Simulation summary

| crystal | space group | system | method | remark | result |
|---|---|---|---|---|---|
| Sr$_5$N$_2$SeS | Cm | - | PET-MAD-S 1.6 (machine-learned potential) | - | K$_0$ 49 GPa |
| (110) ZnZrHfMg surface | P4mm | 8.7 Å slab | DFT (PBEsol) | - | E$_{vac}$ − E$_F$ 3.8 eV |
| NiAl2O4 | Fd-3m | Mg substituting for Ni, 1 in 4 | DFT (PBEsol) | - | N(E) within ~0.4 eV of E$_F$ 0.341 states/eV per atom; spin polarization around the Fermi energy -99.97 %; cell spin magnetic moment 6 Bohr magnetons; maximum site-projected spin moment 1.548 Bohr magnetons |
| Y$_3$Si | Pnma | neutral vacant yttrium site ($\mathrm{Va_{Y}}$) (3-fold site), yttrium-rich, 32 atoms/cell | SOGGA11 | doubtful: it includes the strain energy of another functional's geometry | E$_{form}$ 1.5 eV |